Pd₆CuGa₅ (P2/m, no. 10) by hybrid DFT (HSE06) → density of states within about 0.4 eV of the Fermi level 0.309 states/eV per atom
Sc4AgCu2Al (R-3m), neutral Sc vacancy (8-fold site), 32-atom cell by r²SCAN+SOC → density of states within about 0.4 eV of the Fermi level 0.703 states/eV per atom
Ag3Te (Pm-3m) by hybrid DFT (HSE06) (remark: doubtful) → density of states within about 0.4 eV of the Fermi level 0.189 states/eV per atom
Co2Al5 (P63/mmc), Ga substituting for Al (next to 10 Al and 3 Co), 1 in 20 by SOGGA → density of states within about 0.4 eV of the Fermi level 0.288 states/eV per atom
AlB2-type scandium diboride, N_B defect, sublattice concentration 1/16 by hybrid DFT (HSE06) → density of states within about 0.4 eV of the Fermi level 0.214 states/eV per atom
Mn5Si3-type Y₅Si₃, Ta_Y defect (15-fold site), sublattice concentration 1/20 by r²SCAN+SOC → density of states within about 0.4 eV of the Fermi level 0.580 states/eV per atom
Mg4NiZn (Fmmm) by DFT (r2SCAN) → density of states within about 0.4 eV of the Fermi level 0.388 states/eV per atom
Co₄Pt₅ (I4/mmm, no. 139), Au_Pt defect (next to 8 Co and 4 Pt), sublattice concentration 1/15 by DFT (PBEsol) → density of states within about 0.4 eV of the Fermi level 1.027 states/eV per atom, spin polarisation near the Fermi level -43.71 %, largest spin moment on one atom 1.933 μB
MoCuAl₄ (P4/mmm, no. 123), Co_Cu defect, sublattice concentration 1/4 by hybrid DFT (HSE06) → density of states within about 0.4 eV of the Fermi level 0.412 states/eV per atom
V (Im-3m) by DFT (r2SCAN) → density of states within about 0.4 eV of the Fermi level 1.589 states/eV per atom
MnCoAl₁₂ (Amm2, no. 38) by BLYP → density of states within about 0.4 eV of the Fermi level 0.354 states/eV per atom
Sc₂Hf₂Zr (R3̄m, no. 166), neutral Hfᵢ defect, 35-atom supercell by DFT (PBEsol) (remark: doubtful: a label or description may not fit the structure that was computed) → density of states within about 0.4 eV of the Fermi level 1.351 states/eV per atom
face-centered cubic ruthenium by DFT (r2SCAN) → density of states within about 0.4 eV of the Fermi level 1.018 states/eV per atom
Ba3Ti2MoO9 (P-3m1), neutral Ba vacancy (site 1 of 2), 30-atom cell by DFT (PBEsol) → density of states within about 0.4 eV of the Fermi level 0.228 states/eV per atom
Ag₅Al₃ (Cm, no. 8), neutral V_Al defect (next to 8 Ag and 4 Al), 32-atom supercell by DFT (PBEsol) → density of states within about 0.4 eV of the Fermi level 0.281 states/eV per atom
Ti₅Cr₃N₈ (P4mm, no. 99) by DFT (LDA) → density of states within about 0.4 eV of the Fermi level 0.579 states/eV per atom, spin polarisation near the Fermi level 21.04 %, largest spin moment on one atom 1.926 μB
Nb6Mo5Ge (C2/m), Ta substituting for Mo (site 3 of 3), 1 in 10 by r²SCAN-L → density of states within about 0.4 eV of the Fermi level 0.669 states/eV per atom
L10 AuCu by OFR2 → density of states within about 0.4 eV of the Fermi level 0.307 states/eV per atom
ZrNiCuSi₂ (I4̄m2, no. 119), Nb_Zr defect, sublattice concentration 1/5 by rev-vdW-DF2 → density of states within about 0.4 eV of the Fermi level 0.295 states/eV per atom
YPtSi (Pnma) by DFT (r2SCAN) → density of states within about 0.4 eV of the Fermi level 0.369 states/eV per atom
Cr2GaC MAX phase (P63/mmc), Li substituting for Ga, 1 in 8 by DFT (r2SCAN) → density of states within about 0.4 eV of the Fermi level 0.745 states/eV per atom
Mg₆ZnAl (P6̄m2, no. 187), neutral Al_Zn defect, 48-atom supercell by HSE12s → density of states within about 0.4 eV of the Fermi level 0.346 states/eV per atom
Hf₄SiN₂ (Cmcm, no. 63), In_Si defect, sublattice concentration 1/4 by DFT (LDA) → density of states within about 0.4 eV of the Fermi level 0.391 states/eV per atom
LaCu₁₀In (Pmmm, no. 47), neutral V_Cu defect (site 1 of 5), 24-atom supercell by r²SCAN+SOC → density of states within about 0.4 eV of the Fermi level 0.397 states/eV per atom